DFT results

SrPdSnGe₂ (I4mm, tetragonal) by DFT (r2SCAN) → spectral width of the hyperbolic regime 0.00 eV, average interband contribution to Im(ε) in the 800–2500 nm range 24
TiMo (Pmmn, orthorhombic) by DFT (r2SCAN) → spectral width of the hyperbolic regime 0.00 eV, average interband contribution to Im(ε) in the 800–2500 nm range 52
Ba₈IrPdPt₂ (Cmmm, orthorhombic) by DFT (r2SCAN) → spectral width of the hyperbolic regime 0.00 eV, average interband contribution to Im(ε) in the 800–2500 nm range 19
Cu₆AuSi₂ (C2/m, monoclinic) by DFT (r2SCAN) → spectral width of the hyperbolic regime 0.00 eV, average interband contribution to Im(ε) in the 800–2500 nm range 33
Ca₅YIn₆ (Immm, orthorhombic) by DFT (r2SCAN) → spectral width of the hyperbolic regime 0.00 eV, average interband contribution to Im(ε) in the 800–2500 nm range 19
Y₆Pd₂In (Immm, orthorhombic) by DFT (r2SCAN) → spectral width of the hyperbolic regime 0.00 eV, average interband contribution to Im(ε) in the 800–2500 nm range 38
La3In2Sn (P-3m1) by DFT (r2SCAN) → spectral width of the hyperbolic regime 0.00 eV, average interband contribution to Im(ε) in the 800–2500 nm range 42
Ta2NbRh (P4/mmm) by DFT (r2SCAN) → spectral width of the hyperbolic regime 0.00 eV, average interband contribution to Im(ε) in the 800–2500 nm range 58
Y₂Pd₄GaSn₃ (P4̄m2, tetragonal) by DFT (r2SCAN) → spectral width of the hyperbolic regime 0.00 eV, average interband contribution to Im(ε) in the 800–2500 nm range 29
PdPt₅Bi (P4/mmm, tetragonal) by DFT (r2SCAN) → spectral width of the hyperbolic regime 0.00 eV, average interband contribution to Im(ε) in the 800–2500 nm range 60
La₆Co₂In (C2/m, monoclinic) by DFT (r2SCAN) → spectral width of the hyperbolic regime 0.00 eV, average interband contribution to Im(ε) in the 800–2500 nm range 45
HfTiZnAl (P4mm, tetragonal) by DFT (r2SCAN) → spectral width of the hyperbolic regime 0.00 eV, average interband contribution to Im(ε) in the 800–2500 nm range 41
CaCuZn (Pmma, orthorhombic) by DFT (r2SCAN) → spectral width of the hyperbolic regime 0.00 eV, average interband contribution to Im(ε) in the 800–2500 nm range 24
CaAu6Si2 (P4/mmm) by DFT (r2SCAN) → spectral width of the hyperbolic regime 0.00 eV, average interband contribution to Im(ε) in the 800–2500 nm range 30
ScIrGa₄Al (P4/mmm, tetragonal) by DFT (r2SCAN) → spectral width of the hyperbolic regime 0.00 eV, average interband contribution to Im(ε) in the 800–2500 nm range 32
LaAg₃Zn₂ (Cmcm, orthorhombic) by DFT (r2SCAN) → spectral width of the hyperbolic regime 0.00 eV, average interband contribution to Im(ε) in the 800–2500 nm range 47